Calculated properties

At the r2SCAN level, an O atom (bonded to 2 Ga and 1 Zn; 3.54 Å from the defect) at an O vacancy holding one H (charge -1; as H on metal; the missing O was bonded to 1 In and 2 Zn; nearest metals Zn at 1.9 Å, In at 2.4 Å, Zn at 2.8 Å, Ga at 3.2 Å and Ga at 3.4 Å) in amorphous InGaZnO4 of low density (5.24 g/cm³) (remark: not checked against measurements; a learned potential made the glass; metals trap two of the electrons, and in HSE06 such forms are almost never as stable as charge +1; without the cell's charged background, about 0.2 eV higher per unit of positive charge; with the core hole its sign may differ) shows an initial-state ΔBE(O 1s) vs. the O mean in the defect-free film of 0.98 eV and an initial-state chemical shift of the O 1s XPS binding energy from the same atom's defect-free value of 0.53 eV.
According to r2SCAN, an O atom (bonded to 1 In and 3 Zn; 3.20 Å from the defect) at interstitial H (charge -1; as a hydroxyl; nearest metals Zn at 2.3 Å, Zn at 2.3 Å, Ga at 2.5 Å, Ga at 2.8 Å and In at 3.0 Å) in amorphous oxide with a metal composition of In:Ga:Zn = 1:1:2 (remark: not checked against measurements; a learned potential made the glass; metals trap two of the electrons, and in HSE06 such forms are almost never as stable as charge +1; without the cell's charged background, about 0.2 eV higher per unit of positive charge; with the core hole its sign may differ) has an initial-state ΔBE(O 1s) vs. the O mean in the defect-free film of -0.27 eV and an initial-state chemical shift of the O 1s XPS binding energy from the same atom's defect-free value of -0.02 eV.
At the r2SCAN level, an O atom (bonded to 2 Ga and 1 Zn; 2.47 Å from the defect) at interstitial H (charge -1; as a hydroxyl; nearest metals Zn at 2.2 Å, Ga at 2.3 Å, Zn at 2.5 Å, Zn at 2.6 Å and Zn at 2.7 Å) in non-crystalline Ga-Zn oxide of metal composition Ga:Zn = 1:5 (remark: not checked against measurements; a learned potential made the glass; metals trap two of the electrons, and in HSE06 such forms are almost never as stable as charge +1; includes a lasting rearrangement of the glass; without the cell's charged background, about 0.2 eV higher per unit of positive charge; with the core hole its sign may differ) shows an initial-state ΔBE(O 1s) vs. the O mean in the defect-free film of -0.29 eV and an initial-state chemical shift of the O 1s XPS binding energy from the same atom's defect-free value of -0.30 eV.
At the r2SCAN level, an O atom (bonded to 3 In and 1 Zn; 3.84 Å from the defect) at an O vacancy (charge +2; the missing O was bonded to 4 In; nearest metals In at 1.7 Å, In at 2.1 Å, In at 2.3 Å, In at 2.5 Å and Zn at 3.2 Å) in amorphous In-Ga-Zn oxide (In:Ga:Zn = 5:1:6) (remark: not checked against measurements; a learned potential made the glass; includes a lasting rearrangement of the glass; without the cell's charged background, about 0.2 eV higher per unit of positive charge; with the core hole its sign may differ) shows an initial-state ΔBE(O 1s) vs. the O mean in the defect-free film of 0.54 eV and an initial-state chemical shift of the O 1s XPS binding energy from the same atom's defect-free value of 0.64 eV.
According to r2SCAN, an O atom (bonded to 3 In and 1 Zn; 3.66 Å from the defect) at interstitial H (charge -1; as H on metal; nearest metals In at 1.8 Å, In at 2.2 Å, Zn at 2.4 Å, In at 2.5 Å and In at 3.1 Å) in amorphous oxide with a metal composition of In:Ga:Zn = 4:2:3 (remark: not checked against measurements; a learned potential made the glass; usually not the lowest form at this charge; without the cell's charged background, about 0.2 eV higher per unit of positive charge; with the core hole its sign may differ) has an initial-state ΔBE(O 1s) vs. the O mean in the defect-free film of -0.03 eV and an initial-state chemical shift of the O 1s XPS binding energy from the same atom's defect-free value of -0.03 eV.